Calculated properties

1. SrZnIn3 (space group No. 107), (101)-oriented surface: RPBE (remark: on the Sr side of (101), N next to Sr, H to In and Sr) RPBE energy barrier for dissociative chemisorption of NH3(g) 0.71 eV, RPBE activation energy for NH3* dissociation 1.25 eV, transition-state energy E_TS for dissociative adsorption of NH3 with the RPBE functional 0.706 eV, DFT-RPBE energy of side-by-side NH3 dissociation products -0.17 eV
2. LiY3Te4 (space group No. 139), (100)-oriented surface: RPBE (remark: on (100), next to Y) RPBE energy barrier for dissociative chemisorption of NH3(g) 0.82 eV, RPBE activation energy for NH3* dissociation 1.52 eV, transition-state energy E_TS for dissociative adsorption of NH3 with the RPBE functional 0.822 eV, DFT-RPBE energy of side-by-side NH3 dissociation products -0.63 eV
3. lanthanum monogermanide (LaGe) (space group No. 63), (021)-oriented surface: RPBE (remark: on (021), N next to La, H to Ge and La) RPBE energy barrier for dissociative chemisorption of NH3(g) 0.27 eV, RPBE activation energy for NH3* dissociation 0.81 eV, transition-state energy E_TS for dissociative adsorption of NH3 with the RPBE functional 0.27 eV, DFT-RPBE energy of side-by-side NH3 dissociation products -0.47 eV
4. La2AuZn3 (space group No. 69), (111)-oriented surface: RPBE (remark: on (111), N next to La, H to La and Zn) RPBE energy barrier for dissociative chemisorption of NH3(g) 0.39 eV, RPBE activation energy for NH3* dissociation 0.96 eV, transition-state energy E_TS for dissociative adsorption of NH3 with the RPBE functional 0.393 eV, DFT-RPBE energy of side-by-side NH3 dissociation products -0.62 eV
5. SrCuSn3 (space group No. 65), (131)-oriented surface: RPBE (remark: on (131), N next to Sr, H to Sn and Sr) RPBE energy barrier for dissociative chemisorption of NH3(g) 1.02 eV, RPBE activation energy for NH3* dissociation 1.59 eV, transition-state energy E_TS for dissociative adsorption of NH3 with the RPBE functional 1.020 eV, DFT-RPBE energy of side-by-side NH3 dissociation products 0.43 eV
6. HfZrO (space group P3m1), (0001) surface: RPBE (remark: on the first side of (0001), next to Zr) RPBE energy barrier for dissociative chemisorption of NH3(g) 0.38 eV, RPBE activation energy for NH3* dissociation 0.71 eV, transition-state energy E_TS for dissociative adsorption of NH3 with the RPBE functional 0.375 eV, DFT-RPBE energy of side-by-side NH3 dissociation products -1.76 eV
7. Sc2Ge3 (space group No. 71), (011)-oriented surface: RPBE (remark: on (011), N next to Sc, H to Ge and Sc) RPBE energy barrier for dissociative chemisorption of NH3(g) 0.50 eV, RPBE activation energy for NH3* dissociation 1.16 eV, transition-state energy E_TS for dissociative adsorption of NH3 with the RPBE functional 0.499 eV, DFT-RPBE energy of side-by-side NH3 dissociation products -0.23 eV
8. TiNbB2 (space group No. 38), (001)-oriented surface: RPBE (remark: on the Nb side of (001), with the saddle 0.10 eV below the gas) RPBE energy barrier for dissociative chemisorption of NH3(g) 0.00 eV
9. Y3Ni4P4 (space group Immm), (017) surface: RPBE (remark: on (017), N next to Y, H to Ni and Y) RPBE energy barrier for dissociative chemisorption of NH3(g) 0.15 eV, RPBE activation energy for NH3* dissociation 0.95 eV, transition-state energy E_TS for dissociative adsorption of NH3 with the RPBE functional 0.151 eV
10. Ba4Ga3Si (space group No. 25), (001)-oriented surface: RPBE (remark: on the second side of (001), N next to Ba, H to Ba and Ga) RPBE energy barrier for dissociative chemisorption of NH3(g) 0.57 eV, RPBE activation energy for NH3* dissociation 0.96 eV, transition-state energy E_TS for dissociative adsorption of NH3 with the RPBE functional 0.565 eV, DFT-RPBE energy of side-by-side NH3 dissociation products -0.79 eV
11. Sc5O2 (space group No. 15), (510)-oriented surface: RPBE (remark: on (510), with the saddle 0.09 eV below the gas) RPBE energy barrier for dissociative chemisorption of NH3(g) 0.00 eV
12. cubic perovskite strontium ferrate(IV) (space group No. 221), (100)-oriented surface: RPBE (remark: on the FeO2 side of (100), N next to Fe, H to Fe and O) RPBE energy barrier for dissociative chemisorption of NH3(g) 0.02 eV, RPBE activation energy for NH3* dissociation 0.53 eV, transition-state energy E_TS for dissociative adsorption of NH3 with the RPBE functional 0.019 eV